formula; space group; case; method; remark; result
trigonal RbScHf2Se6; #162; -; r2SCAN+rVV10; -; "weighted surface energy of the Wulff shape 0.39 J/m²; area fraction of the dominant facet family in the Wulff shape 43 %; flatness of the crystal's equilibrium form 2.17; elongation of the equilibrium crystal shape 1; equilibrium morphology sphericity 0.83; energy of formation of a 5 nm nanocrystal -1.585 eV atom⁻¹"
Zn6As3Br2Cl; I212121; -; DFT (r2SCAN); -; "ρ_calc 4.61 g cm⁻³; energy above the convex hull of competing phases 23 meV/atom; cohesive energy Ec 2.33 eV atom⁻¹"
CaZr12C8O8; R-3m; -; DFT (r2SCAN); -; enthalpy of formation -2.08 eV atom⁻¹
GdYGaHf3N3; C2/m; -; DFT (r2SCAN); -; enthalpy of formation -1.47 eV atom⁻¹
hexagonal KBaPdTaO6; #186; -; r2SCAN+rVV10; -; "G 86 GPa; elastic modulus 217 GPa"
monoclinic RbTaNb2O8; #13; -; r2SCAN+rVV10; -; calculated energy band gap 3.99 eV
rhombohedral Ir4SnSb3; #146; -; DFT (r2SCAN); -; enthalpy of formation 0.00 eV atom⁻¹
triclinic Ti8C3N4; #1; Cu in dilute solid solution; DFT (r2SCAN); -; "E_sol(Cu) 3.11 eV; solution energy of Cu at the solubility limit 3.11 eV; change in supercell volume due to one Cu atom 10.3 Å^3; heat of solution at saturation minus that from the element 0.00 eV"
rhombohedral CsAg4Sb2; #166; -; r2SCAN+rVV10; -; volume per atom 26.7 Å³ per atom
WC-type hafnium monosulfide(0001); -; -; r2SCAN+rVV10; -; workfunction 5.09 eV
dolomite-type CaSn(BO3)2(10-14); -; on: cation; DFT (r2SCAN); with the H2O split; "energy of adsorption of H2O at a metal or metalloid ion site -1.36 eV; H2O adsorption energy minus NH3 adsorption energy on a metal/metalloid cation 0.16 eV"
triclinic NiFeHfTi2Mo18S41; #1; -; DFT (r2SCAN); -; "ρ_calc 4.80 g cm⁻³; energy above the convex hull of competing phases 85 meV/atom; cohesive energy Ec 4.82 eV atom⁻¹; D(EF) 0.14 per eV per atom"
hexagonal CsPaO3; #194; -; DFT (r2SCAN); -; "ρ_calc 7.23 g cm⁻³; energy above the convex hull of competing phases 22 meV/atom; cohesive energy Ec 6.40 eV atom⁻¹"
rhombohedral MgNi7Ti4O16; #166; -; hybrid DFT (HSE06); -; calculated energy band gap 4.03 eV
monoclinic BiRuSe(11-1); #14; -; DFT (r2SCAN); -; surface energy γ 1.02 J/m²
Mn3Ni8Ga5; Pm-3m; -; DFT (r2SCAN); -; volume per atom 12.0 Å³ per atom